DFT results

When the elementary step cyclo[CH<sub>2</sub>CH<sub>2</sub>CH<sub>2</sub>CH<sub>2</sub>CH<sub>2</sub>CH]* → cyclo[CH<sub>2</sub>CH<sub>2</sub>CH<sub>2</sub>CH<sub>2</sub>CHCH]* + H* on tetragonal MoSi<sub>2</sub>(110) with mixed Mo/Si termination is calculated with harmonic transition-state theory on optB88-vdW//rev-vdW-DF2 (remark: the same calculation in rev-vdW-DF2 missed its lab check on barriers; the barrier may be too low, as DFT didn't follow the whole path), the log10 of the forward rate constant in s⁻¹ at 200 °C is 5.4, the log10 of the forward rate constant in s⁻¹ at 300 °C is 6.8, the log10 of the forward rate constant in s⁻¹ at 400 °C is 7.8 and the base-10 logarithm of the per-site reverse rate constant in s⁻¹ at 300 °C and unit coverages is 5.6. When the bond-breaking step MoOF<sub>4</sub>* → MoF<sub>4</sub>* + oxygen adatom on molybdenum (110) with a preadsorbed CO density of 10.7 nm⁻² (surface cell area 1.12 nm²) is calculated with harmonic transition-state theory on r2SCAN+rVV10//rev-vdW-DF2 (remark: the same calculation in rev-vdW-DF2 missed its lab check on clean surfaces' barriers; a ligand has nearly left the adsorbed molecule; the barrier may be far too high, as the path may not begin at the reactant's lowest pose; the saddle has no imaginary mode on a rigid slab; may be too fast, as any rise to the separated fragments isn't counted), the log10 of the forward rate constant in s⁻¹ at 200 °C is 6.2, the log10 of the forward rate constant in s⁻¹ at 300 °C is 7.3 and the log10 of the forward rate constant in s⁻¹ at 400 °C is 8.1. When the reaction Al(CH3)2ClF* → Al(CH3)2Cl* + F* on Al/Ru-terminated RuAl(110) is calculated with harmonic transition-state theory on rev-vdW-DF2 (remark: this method missed its lab check on barriers; an adsorbate has partly split; only an estimate, as no saddle converged), the log10 of the forward rate constant in s⁻¹ at 200 °C is 4.8, the log10 of the forward rate constant in s⁻¹ at 300 °C is 6.4 and the log10 of the forward rate constant in s⁻¹ at 400 °C is 7.5. We ran harmonic transition-state theory on RPBE//rev-vdW-DF2 on the reaction Co(tmeda)Cl2* → CoCl2* + tmeda* on Si-terminated CoSi2(111) precovered with 5.4 CH3 per nm² (1.49 nm² cell, tmeda: tetramethylethylenediamine) (remark: the surface itself rearranges; DFT didn't follow the whole path; may be too fast, as any rise to the separated fragments isn't counted) and found that its log10 of the forward rate constant in s⁻¹ at 200 °C is 0.3, its log10 of the forward rate constant in s⁻¹ at 300 °C is 2.4 and its log10 of the forward rate constant in s⁻¹ at 400 °C is 3.9. We ran harmonic transition-state theory on r2SCAN+rVV10//rev-vdW-DF2 on CH<sub>3</sub>OH(ads) → CH<sub>2</sub>OH(ads) + H(ads) on Ir(111) with 1.9 nm⁻² of preadsorbed hexafluoroacetylacetonate (1.61 nm² cell, hfac: hexafluoroacetylacetonate) (remark: the same calculation in rev-vdW-DF2 missed its lab check on clean surfaces' barriers) and found that its log10 of the forward rate constant in s⁻¹ at 200 °C is 3.2, its log10 of the forward rate constant in s⁻¹ at 300 °C is 4.8, its log10 of the forward rate constant in s⁻¹ at 400 °C is 5.9 and its base-10 logarithm of the per-site reverse rate constant in s⁻¹ at 300 °C and unit coverages is 5.2. When the reaction CH3CH2OH* → CH3CHOH* + H* on Ru(0001) precovered with 2.9 CH2CHCH2 per nm² (1.02 nm² cell) is calculated with harmonic transition-state theory on rev-vdW-DF2 (remark: this method missed its lab check on clean surfaces' barriers), the log10 of the forward rate constant in s⁻¹ at 200 °C is 4.3, the log10 of the forward rate constant in s⁻¹ at 300 °C is 5.6, the log10 of the forward rate constant in s⁻¹ at 400 °C is 6.6 and the base-10 logarithm of the per-site reverse rate constant in s⁻¹ at 300 °C and unit coverages is 3.8. We ran harmonic transition-state theory on RPBE//rev-vdW-DF2 on the reaction Rh(EtCp)(cod)* + O* → Rh(cyclo[C(CHCH3)CHCHCHCH])(cod)* + OH* on Rh(100) (cod: 1,5-cyclooctadiene) (remark: an adsorbed state has a lower form, perhaps behind a barrier) and found that its log10 of the forward rate constant in site⁻¹ s⁻¹ at 200 °C and unit coverages is 3.8, its log10 of the forward rate constant in site⁻¹ s⁻¹ at 300 °C and unit coverages is 5.2 and its log10 of the forward rate constant in site⁻¹ s⁻¹ at 400 °C and unit coverages is 6.2. When the carbon-depositing step COH* → OH* + C* on aluminum-terminated Ni<sub>2</sub>Al<sub>3</sub>(10-11) is calculated with harmonic transition-state theory on RPBE//rev-vdW-DF2, the log10 of the forward rate constant in s⁻¹ at 200 °C is 9.8, the log10 of the forward rate constant in s⁻¹ at 300 °C is 10.2, the log10 of the forward rate constant in s⁻¹ at 400 °C is 10.5 and the base-10 logarithm of the per-site reverse rate constant in s⁻¹ at 300 °C and unit coverages is -8.2. We ran harmonic transition-state theory on RPBE//rev-vdW-DF2 on the reaction ScCp2Cl* → Sc(cyclo[CCHCHCHCH])CpCl* + H* on Al/Sc-terminated Al3Sc(111) precovered with 15.3 Al per nm² (surface cell area 2.03 nm²) (remark: the surface itself rearranges; the layer rearranges into a higher form than its reference, and a lower one may exist; may be too fast, as any rise to the separated fragments isn't counted) and found that its log10 of the forward rate constant in s⁻¹ at 200 °C is -2.2, its log10 of the forward rate constant in s⁻¹ at 300 °C is 0.4 and its log10 of the forward rate constant in s⁻¹ at 400 °C is 2.2. We ran harmonic transition-state theory on rev-vdW-DF2 on SiHF<sub>2</sub>* → SiHF* + F* on Si/Ti-terminated Ti<sub>5</sub>Si<sub>3</sub>(0001) (remark: this method missed its lab check on barriers; the program warned about an electronic state; the barrier may be too low, as DFT didn't follow the whole path) and found that its log10 of the forward rate constant in s⁻¹ at 200 °C is 8.7, its log10 of the forward rate constant in s⁻¹ at 300 °C is 9.5, its log10 of the forward rate constant in s⁻¹ at 400 °C is 10.0 and its base-10 logarithm of the per-site reverse rate constant in s⁻¹ at 300 °C and unit coverages is 2.3. We ran harmonic transition-state theory on r2SCAN+rVV10//rev-vdW-DF2 on the reaction Ni(tmeda)Cl* → Ni(tmeda)* + Cl* on Si-terminated NiSi2(111) (tmeda: tetramethylethylenediamine) (remark: the same calculation in rev-vdW-DF2 missed its lab check on barriers) and found that its log10 of the forward rate constant in s⁻¹ at 200 °C is 10.0, its log10 of the forward rate constant in s⁻¹ at 300 °C is 10.5, its log10 of the forward rate constant in s⁻¹ at 400 °C is 10.8 and its base-10 logarithm of the per-site reverse rate constant in s⁻¹ at 300 °C and unit coverages is 5.3. When the reaction Ti(N(CH3)2)4* → Ti(N(CH3)2)3* + N(CH3)2* on Si/Ti-terminated C54-TiSi2(131) (axes a < b < c) is calculated with harmonic transition-state theory on rev-vdW-DF2 (remark: this method missed its lab check on barriers; no saddle, as the path falls straight to the products), the log10 of the forward rate constant in s⁻¹ at 200 °C is 12.7, the log10 of the forward rate constant in s⁻¹ at 300 °C is 12.9, the log10 of the forward rate constant in s⁻¹ at 400 °C is 13.1, the base-10 logarithm of the per-site reverse rate constant in s⁻¹ at 300 °C and unit coverages is -4.5 and the reactive sticking coefficient at 300 °C (log10) is 0.0. We ran harmonic transition-state theory on optB88-vdW//rev-vdW-DF2 on the reaction Al(iPr-amd)Cl2* → AlCl2* + iPr-amd* on Al-terminated NiAl(100) (iPr-amd: N,N'-diisopropylacetamidinate) (remark: the same calculation in rev-vdW-DF2 missed its lab check on barriers; the barrier may be far too high, as the path may not begin at the reactant's lowest pose) and found that its log10 of the forward rate constant in s⁻¹ at 200 °C is 7.6, its log10 of the forward rate constant in s⁻¹ at 300 °C is 8.7, its log10 of the forward rate constant in s⁻¹ at 400 °C is 9.4, its base-10 logarithm of the per-site reverse rate constant in s⁻¹ at 300 °C and unit coverages is 5.9 and its reactive sticking coefficient at 300 °C (log10) is 0.0.